SrAg2SiS4 [I222, no. 23] by r2SCAN meta-GGA => ε_∞ 5.74, ionic part of the relative permittivity 6.58, refractive index n 2.40, n_max − n_min 0.212, sub-bandgap reflectance 0.169, α_el 25.7 Å³ per formula unit
La2PdO2 [I4/mmm, no. 139] by r2SCAN meta-GGA => ε_∞ 14.4, ionic part of the relative permittivity 24.1, refractive index n 3.80, n_max − n_min 1.482, sub-bandgap reflectance 0.340, α_el 20.2 Å³ per formula unit
CaGeTe2 [Pm] by HSE06 hybrid DFT => ε_∞ 11.8, refractive index n 3.44, n_max − n_min 0.694, sub-bandgap reflectance 0.302, α_el 22.8 Å³ per formula unit
FeAl2 [Fddd, no. 70] by HSE06 hybrid DFT => ε_∞ 33.6, refractive index n 5.80, n_max − n_min 0.625, sub-bandgap reflectance 0.498, α_el 8.55 Å³ per formula unit [measured: FeAl2 (P-1): refractive index 1.8 (at 505 nm, interference layer reflectometry)]
RbVO(PO4) [P212121] by r2SCAN+U and HSE06 => ε_∞ 2.57, ionic part of the relative permittivity 2.82, refractive index n 1.60, n_max − n_min 0.094, sub-bandgap reflectance 0.054, α_el 10.3 Å³ per formula unit
Ba3Te2S [Immm, no. 71] by r2SCAN and r2SCAN+rVV10 => ε_∞ 5.13, ionic part of the relative permittivity 9.20, refractive index n 2.26, n_max − n_min 0.008, sub-bandgap reflectance 0.150, α_el 32.8 Å³ per formula unit
kesterite-type Cu2ZnSiSe4 by HSE06 hybrid DFT => ε_∞ 7.23, refractive index n 2.69, n_max − n_min 0.000, sub-bandgap reflectance 0.210, α_el 27.3 Å³ per formula unit
SrNiC2 [Amm2] by r2SCAN meta-GGA => ε_∞ 10.9, ionic part of the relative permittivity 5.17, refractive index n 3.30, n_max − n_min 0.856, sub-bandgap reflectance 0.287, α_el 10.3 Å³ per formula unit
CdBeS2 [I-42d, no. 122] by HSE06 hybrid DFT => ε_∞ 5.19, refractive index n 2.28, n_max − n_min 0.078, sub-bandgap reflectance 0.152, α_el 10.6 Å³ per formula unit
MgHg2Se2S [Cmc21, no. 36] by r2SCAN and r2SCAN+rVV10 => ε_∞ 7.25, ionic part of the relative permittivity 6.88, refractive index n 2.69, n_max − n_min 0.006, sub-bandgap reflectance 0.210, α_el 25.8 Å³ per formula unit
Zn4TeSe2S [I-42m] by HSE06 hybrid DFT => ε_∞ 6.20, refractive index n 2.49, n_max − n_min 0.010, sub-bandgap reflectance 0.182, α_el 28.1 Å³ per formula unit
SrCoRuO5 [C2/c, no. 15] by HSE06 hybrid DFT => ε_∞ 7.03, refractive index n 2.65, n_max − n_min 0.163, sub-bandgap reflectance 0.205, α_el 16.4 Å³ per formula unit
Bi3InS6 [R3m, no. 160] by HSE06 hybrid DFT => ε_∞ 9.99, refractive index n 3.16, n_max − n_min 0.723, sub-bandgap reflectance 0.270, α_el 45.1 Å³ per formula unit
ilmenite-type NaMnCl3 by HSE06 hybrid DFT => ε_∞ 2.79, refractive index n 1.67, n_max − n_min 0.038, sub-bandgap reflectance 0.063, α_el 10.5 Å³ per formula unit
MgTeO3 [Pnma, no. 62] by r2SCAN meta-GGA => ε_∞ 4.32, ionic part of the relative permittivity 10.3, refractive index n 2.08, n_max − n_min 0.189, sub-bandgap reflectance 0.123, α_el 7.60 Å³ per formula unit
Ca3Si2O7 [Ima2] by HSE06 hybrid DFT => ε_∞ 2.71, refractive index n 1.65, n_max − n_min 0.004, sub-bandgap reflectance 0.060, α_el 13.8 Å³ per formula unit [measured: refractive index 1.65 (kilchoanite, at 589 nm, greatest principal value); Ca3Si2O7 (rankinite, P21/c): size of the birefringence 0.009 (single crystal, at 589 nm)]